According to GGA-PBEsol, a random distribution of V on the Ti sublattice of Si2Ti (Fddd, No. 70) (2.9 per 100 lattice sites, or 9% of the Ti sites) has a typical nearest-neighbor distance d(V–V) of 4.44 Å, a typical shortest V–Ti distance for each V atom of 3.16 Å, a typical shortest V–Si distance for each V atom of 2.50 Å, a typical nearest-neighbor distance d(Ti–Ti) of 3.16 Å, a typical shortest Ti–Si distance for each Ti atom of 2.53 Å and a typical nearest-neighbor distance d(Si–Si) of 2.51 Å.